{"formula": "YWN3", "sg": "Pmc21", "xc": "hybrid DFT (HSE06)", "calculated band gap [eV]": 2.54}